PBEsol run on trigonal intermetallic Ta5Mo (space group No. 164), W_Mo defect, 1 in 6 finished: energy of substitution = 0.1 eV
r²SCAN run on MgSc2Ni (space group P4/mmm), Zn substituting for Mg, 1 in 8 finished: energy of substitution = -0.3 eV
r²SCAN+D3(BJ)-ATM run on orthorhombic Cd2ZnSe3 (cadmium zinc selenide) (space group No. 44) finished: volume per atom = 26 Å3/atom
AM05 run on cubic intermetallic ZrPd3 (space group No. 221) (remark: doubtful: the average over energy may be far from the value at the Fermi level itself, and can even change the other way) finished: average DOS within approximately ±0.4 eV of the Fermi level = 0.715 states/eV per atom
r²SCAN run on La6RhCo2 (space group P-31m), (11-20) surface, 13.9 Å film finished: average DOS within approximately ±0.2 eV of the Fermi level = 0.957 states/eV per atom
r²SCAN+D3(BJ) run on monoclinic CuF3 (copper fluoride) (space group No. 12) finished: volume per atom = 12 Å3/atom
r²SCAN run on monoclinic Y2RhSi2 (yttrium rhodium silicide) (space group No. 12), Ag_Rh defect, 1 in 6 finished: energy of substitution = 1.9 eV
PBEsol run on monoclinic Na5NpO6 (sodium neptunium oxide) (space group No. 12), Mg_Na defect (site 3 of 3), 1 in 15 finished: energy of substitution = -2.1 eV